DFT results

Compound	Case	Functional	Remark	Result
amorphous SiO$_2$ surface bearing 4.1 Si-CH$_3$ groups per square nanometer	etch step (*O)3Si(CH3) + HF(g) + HF(g) → (*O)3SiF + CH4(g) + HF(g) (HF replacing CH3, with a second HF as the proton's relay), initial d(Si-O) = 1.62, 1.64, 1.67 Å and d(Si-C) = 1.85 Å at the reacting Si, 1.85 Å bond broken, cell area 1.45 nm²	r2SCAN+rVV10	one patch of a glass that a learned potential made; one site of one small amorphous model	highest occupied level of the slab relative to the vacuum level before reaction -7.25 eV; pre-reaction lowest unoccupied energy level of the slab with respect to vacuum -1.11 eV; change in outward dipole moment per cell from the initial surface to the transition state -0.13 e Å
germanium (100) surface in the 2×1 reconstruction with one fluorine atom at each end of every dimer	etch step (*Ge)2GeF2 + HF(g) → (*Ge)GeF3 + *GeH (HF breaking the Ge-Ge back bond; once the site has reacted with 1 F2), 1.28 nm² slab model	r2SCAN+rVV10	its k-points omit Γ, so the gap may be too wide	highest occupied level of the slab relative to the vacuum level before reaction -7.32 eV; pre-reaction lowest unoccupied energy level of the slab with respect to vacuum -5.97 eV
Si(100)-(2×1), with one F on each dimer atom	etch step F2(g) → F (on a further Si and a further Si) + F (on the site's neighbour Si), with the surface's Si-Si parted (the first reaction of F2 near the C-Si back bond of (*Si)2(*SiF)CF; C in place of the reacting Si atom), 1.18 nm² cell	r2SCAN+rVV10	its k-points omit Γ, so the gap may be too wide	highest occupied level of the slab relative to the vacuum level before reaction -6.78 eV; pre-reaction lowest unoccupied energy level of the slab with respect to vacuum -5.40 eV
β-Si$_3$N$_4$(0001) with NH$_2$ and NH coverages of 6.0 and 6.0 nm⁻²	etch step (*N)2(*NH)SiF + H2O(g) → (*N)2SiF(OH)···*NH2 (H2O adding across the Si-N back bond (to *NH); biaxially strained by -4%), 1.38 nm² slab model	r2SCAN+rVV10	-	highest occupied level of the slab relative to the vacuum level before reaction -4.30 eV; pre-reaction lowest unoccupied energy level of the slab with respect to vacuum -0.59 eV; change in outward dipole moment per cell from the initial surface to the transition state -0.03 e Å
a-HfO$_2$ with an OH site density of 6.7 sites/nm²	inhibitor layer of ethanol (bound by EtOH + OH* → C2H5O* + H2O), 1.19 nm² surface unit cell, packing density 0.8 molecules/nm²	r2SCAN+rVV10	one patch of a glass that a learned potential made	highest occupied state of the slab referenced to the vacuum level -5.70 eV; lowest unoccupied eigenvalue of the slab, aligned to the vacuum level -1.41 eV
AlN(10-10), with one OH on each top Al and one H on each top N	etch step *Al + *OH + HF(g) → *Al-F + H2O(g) (HF turning OH into H2O), 0.93 nm² cell	r2SCAN+rVV10	the surface is metastable, as it has a lower form	highest occupied level of the slab relative to the vacuum level before reaction -6.95 eV; pre-reaction lowest unoccupied energy level of the slab with respect to vacuum -1.85 eV; change in outward dipole moment per cell from the initial surface to the transition state 0.06 e Å
monolayer MoS$_2$ with F_S substitutions at a density of 8.6 nm⁻²	A = 1.40 nm² per surface cell	r2SCAN+rVV10	a rebuilt layer, which a real surface needn't reach	E$_{VBM}$ − E$_{vac}$ of the slab -5.61 eV; slab E$_C$ relative to the vacuum level -5.04 eV